## Pd2TaP2 in P-3m1, trigonal
LAK results
electronic density of states near the Fermi level (within about 0.2 eV): 0.478 states/eV per atom